Compound; System; Functional; Remark; Lower bound on log10 of the oxidized Mo:SiOCH uptake-rate ratio at 150 °C; Lower bound on log10 of the oxidized Mo:SiOCH uptake-rate ratio at 250 °C; Upper limit of log10 of the uptake rate on oxidized Mo over that on SiOCH at 150 °C; Upper limit of log10 of the uptake rate on oxidized Mo over that on SiOCH at 250 °C
amorphous MoO3 with 4.1 OH per nm² (a model of molybdenum's native oxide) versus methylated amorphous SiO2 (a model of SiOCH), with 2.8 Si-CH3 and 1.4 OH per nm²; initial uptake of bis(ethylcyclopentadienyl)ruthenium with no inhibitor, precursor gas at 10 Pa; transition-state theory on HSE06-D3(BJ)//r2SCAN+rVV10 (no better than guessing on published processes); "r2SCAN+rVV10 missed its lab check on sticking probabilities; first steps on ideal surfaces, not a film's selectivity; one patch of a glass that a learned potential made; the limits are for a further step that takes 1 s or no time; the slab may have a lower form; this approach missed its lab check on selectivity; uptake on SiOCH may be too high"; 19.5; 13.1; 22.8; 18.4